DFT results

At the r2SCAN meta-GGA level, Mo₈Cr [I4/mmm, No. 139] (biaxial ε∥ = +1%, (001) plane) shows a cell volume per atom of 15.4 Å³ per atom.